Simulation summary

| compound | case | method | remark | core-level W 4f7/2 binding energy (from the Fermi level, calibrated to one measured line) [eV] | core-level W 4f7/2 binding-energy shift (relative to the substrate's own line) [eV] |
|---|---|---|---|---|---|
| clean W(110) | surface W atom (bonded to H and 10 W, and to S of the adsorbate; level with the adsorbate-free surface's top heavy atom) beside reacted BuSH (split into C4H9S (on W) and H (on W)), areal coverage of 0.88 per square nanometer | RPBE ΔSCF on r²SCAN+rVV10 geometries | its lab check passed, but had no case like this; other products may be lower | 31.26 | -0.13 |